Simulation summary

When the point defect N_O in AgAlGe₂O₆ (C2/c, #15) (8f (0.15, 0.46, 0.47)) is calculated with r2SCAN with HSE06 band edges (remark: further charges may be stable), the transition level above valence band (0/-1) is 1.58 eV and the transition level below conduction band (0/-1) is 1.66 eV. We ran HSE06 on the point defect Li_Cd in ordered CdSe₀.₅S₀.₅ (P4̄m2, #115) (remark: further charges may be stable) and found that its transition level above valence band (+1/-1) is 0.22 eV and its transition level below conduction band (+1/-1) is 1.54 eV. When a random alloy of La₁.₇₅Gd₀.₂₅CuO₄ (I4/mmm, #139) is calculated with HSE06, the calculated band gap is 2.26 eV. We ran HSE06 on the point defect Vac_Al in sapphire (Al₂O₃) (remark: v_Al(+2) can rearrange into a lower defect; the host may rearrange around v_Al(+2); the host may rearrange around v_Al(+1); v_Al can rearrange into a lower defect) and found that its transition level above valence band (+2/+1) is 0.72 eV and its transition level below conduction band (+2/+1) is 7.39 eV. We ran r2SCAN+rVV10 on the point defect Vac_C⁰ in C₈H₈CdN₆S₂ (P2₁/c, #14) (4e site (0.44, 0.03, 0.09), under C-rich conditions) and found that its change of net moment is 0.0 μB. We ran r²SCAN on the (11-1) surface of AgOF (P-1) (ending in AgOF over AgOF) and found that its outer atoms move out from slab middle (Ag) is -0.07 Å, its outer atoms move out from slab middle (F) is -0.01 Å and its outer atoms move out from slab middle (O) is 0.29 Å. We ran r²SCAN on a random alloy of Sn₀.₃₇₅Zr₀.₆₂₅O₂ (Pbcn, #60) and found that its mean nearest neighbour distances (Zr–O) is 2.11 Å and its mean nearest neighbour distances (Sn–O) is 2.08 Å. When AgInSeS(110) surface (Cc, #9) (top layer Ag, then Se and, on the other side, top layer Se, then In) is calculated with r2SCAN+rVV10, the mean surface energy is 0.49 J/m² and the mean tensile surface stress averaged over directions is 0.2 N/m. When the point defect S_As in LaAs₂ (P2₁/c, #14) (crystallographic site 4e at (0.46, 0.15, 0.67), synthesis conditions most favoring the defect) is calculated with r2SCAN+rVV10 with HSE06 band edges (remark: further charges may be stable), the formation energy with Fermi level at valence band top (charge +1) is 1.06 eV and the formation energy with Fermi level at valence band top (charge -1) is 1.18 eV. When the point defect C_P in Sr₂ZnP₂ (Ibam, #72) (at the allowed chemical potentials that minimize its formation energy) is calculated with r2SCAN+rVV10 with HSE06 band edges, the formation energy with Fermi level in mid gap is 2.85 eV. When the point defect Hᵢ in Ca₃Si₈P₁₄ (P2₁/c, #14) (at the allowed chemical potentials that minimize its formation energy) is calculated with r2SCAN with HSE06 band edges, the formation energy with Fermi level at valence band top (charge +1) is 0.28 eV and the formation energy with Fermi level at valence band top (charge -1) is 2.37 eV. We ran r²SCAN on LaZn₄(110) surface (Cmcm, #63) (top layer Zn, then 2 Zn) and found that its outer atoms move out from slab middle (Zn) is -0.24 Å. When C15 LaRh₂(100) surface (Fd3̄m, #227) (top layer a half-occupied layer of Rh, then La) is calculated with r²SCAN, the outer atoms move out from slab middle (Rh) is -0.21 Å. Experimentally, GaAs (phase not stated) has an ionisation energy of 5.47 eV (photothreshold). We ran r²SCAN on wurtzite GaAs(101̄0) surface (top layer GaAs, then GaAs, from the bulk band edges) and found that its ionization potential is 5.03 eV. We ran r²SCAN on a neutral Ta vacancy in Sr2TaO3N (Cmcm) (Ta-rich) and found that its defect formation energy is 10.01 eV. We ran r²SCAN on Sc and Ti on each other's sites in Ba5ScTi4O15 (Cm) (charge: 0) and found that its energy to exchange two nearby atoms is -0.08 eV.